Simulation summary

DFT (PBE) gives HfZrTi2O8 [Pm] (remark: doubtful: it includes the strain energy of another functional's geometry) a ΔH_mix relative to ZrTiO4 (Pmc21) and HfTiO4 (Pmc21) of -0.029 meV atom⁻¹.